[r2SCAN+rVV10] single potassium adatom on suspended monolayer InSe without defects, adsorbed state, relaxed (remark: the spin state depends on the k-mesh): Hirshfeld moment of K = 0.01 μB, net spin moment = 1 μB